Computed values

Ba1 Ni1 Si1 (space group P2<sub>1</sub>3, no. 198) was studied in r2SCAN, where its calculated density equals 5.503 g/cc, its mean nearest-neighbour (NN) spacing equals 2.495 Å, its lattice parameter a equals 6.467 Å and its avg. NN distance at the Ni site (3 neighbors) equals 2.310 Å.
Within HSE06+D3, Bi1 Br1 Se1 (space group P2<sub>1</sub>/m, no. 11) is found to have a calculated density of 6.226 g/cc, a mean nearest-neighbour (NN) spacing of 2.875 Å, a lattice parameter a of 6.439 Å, a b lattice parameter of 4.150 Å, a lattice constant c of 7.344 Å and a cell angle beta (conventional cell) of 90.85 degrees. When Bi1 Br1 Se1 (Pnma) is measured, the density is 6.94 g/cm³ (298 K, X-ray).
Ba1 O4 (space group P2/m, no. 10) was studied in r²SCAN+D3(BJ), where its calculated density equals 4.391 g/cc, its mean nearest-neighbour (NN) spacing equals 1.626 Å, its lattice parameter a equals 3.863 Å, its b lattice parameter equals 4.258 Å, its lattice constant c equals 4.762 Å and its cell angle beta (conventional cell) equals 103.6 degrees.
Cd2 Cu1 Sc1 Te4 (space group Ama2, no. 40) was studied in HSE06, where its calculated density equals 5.298 g/cc, its mean nearest-neighbour (NN) spacing equals 2.685 Å, its lattice parameter a equals 9.125 Å, its b lattice parameter equals 9.030 Å and its lattice constant c equals 12.84 Å.
Within HSE06, MgMn5Se6 (space group P-62m) is found to have a calculated density of 4.329 g/cc, a mean nearest-neighbour (NN) spacing of 2.601 Å, a lattice parameter a of 7.806 Å, a lattice constant c of 5.617 Å and an avg. NN distance at the Mn site (5 neighbors) of 2.685 Å.
Within PBEsol, Cr1 Hf1 Pt6 (space group P4/mmm, no. 123) is found to have a calculated density of 19.14 g/cc, a mean nearest-neighbour (NN) spacing of 2.760 Å, a lattice parameter a of 3.932 Å, a lattice constant c of 7.860 Å and an avg. NN distance at the Hf site (12 neighbors) of 2.798 Å.
Ga2AlB2As5 (space group P1) was studied in r2SCAN, where its calculated density equals 4.956 g/cc, its mean nearest-neighbour (NN) spacing equals 2.215 Å, its lattice parameter a equals 6.478 Å, its b lattice parameter equals 6.478 Å and its lattice constant c equals 10.06 Å.
Within r²SCAN+rVV10, Cr1 Pd1 S4 (space group P2/m, no. 10) is found to have a calculated density of 4.552 g/cc, a mean nearest-neighbour (NN) spacing of 2.366 Å, a lattice parameter a of 4.999 Å, a b lattice parameter of 3.497 Å, a lattice constant c of 5.982 Å and a cell angle beta (conventional cell) of 90.24 degrees.